{"formula": "CdAlAsSe", "sg": "R3m", "xc": "r²SCAN and r²SCAN+rVV10", "ordinary refractive index": 2.699, "refractive index nc (E ∥ c)": 2.774}
{"formula": "Ba2Cu3O4F2", "sg": "I4/mmm", "case": "absolute temperature 300 K", "xc": "r²SCAN", "cubic-to-harmonic force ratio in percent at classical thermal displacements": 21, "percent of heat-carrying phonon scattering due to four-phonon processes": 16, "off-diagonal contribution to lattice thermal conductivity in percent": 20}